DFT results

Task: estimate the hybrid DFT (HSE06) result for a (112̄0)-oriented surface of trigonal ordered Sc₀.₅Ga₀.₅N (P3m1) (film 10.1 angstroms in thickness).
Answer: ionization potential 4.96 eV